{"compound": "Br segregated at the Σ5 (210)[001] symmetric tilt grain boundary in bcc Mo", "system": "A = 0.89 nm² per solute", "method": "RPBE", "remark": "the same calculation in r2SCAN missed its lab check", "lowest segregation energy, referenced to a substitutional site in bulk Mo (negative values favour segregation) [eV]": -1.80}
{"compound": "Nb at the coincidence interface of Mo(110) with Ti(0001)", "system": "most stable interstitial site, one solute atom per 1.05 nm², matched at 15:14 surface cells, rotated by 0.4°, Ti strained by 1.4% and -0.6%", "method": "r2SCAN", "remark": "not checked against measurements; an idealized interface, with no sites tried inside the Ti; the partner has distorted; may depend strongly on the coverage", "dopant or impurity segregation energy, bulk Mo substitutional site as zero (negative if trapped) [eV]": -0.03}
{"compound": "Au at the coincidence boundary between Mo (110) and TiN (001)", "system": "solute on the most compressed Mo site, one per 0.84 nm², 12:10 cell match, 26.2° rotation, TiN strain -1.9% and -4.1%", "method": "r2SCAN", "remark": "not checked against measurements; an idealized interface, with no sites tried inside the TiN", "dopant or impurity segregation energy, bulk Mo substitutional site as zero (negative if trapped) [eV]": -0.45}
{"compound": "F-doped Mo(110)/bilayer graphene coincidence interface", "system": "substituting for Mo 0.6 Å from the interface plane, one solute atom per 1.12 nm², matched at 16:22 surface cells, rotated by 6.2°, graphene strained by -0.1% and -2.6%", "method": "r2SCAN+rVV10", "remark": "not checked against measurements; an idealized interface, with no sites tried inside the graphene; the solute relaxes over 1 Å off that site", "dopant or impurity segregation energy, bulk Mo substitutional site as zero (negative if trapped) [eV]": -3.57}
{"compound": "Cu at the coincidence boundary between Mo (110) and hexagonal wurtzite AlN (000-1) terminated by N", "system": "Γ = 1/0.84 atoms/nm², 6:5 interface supercell, twisted by 19.5°, AlN lattice strained 1.4% and -0.6%", "method": "PBEsol", "remark": "not checked against measurements; an idealized interface, with no sites tried inside the AlN", "lowest segregation energy, referenced to a substitutional site in bulk Mo (negative values favour segregation) [eV]": -0.81}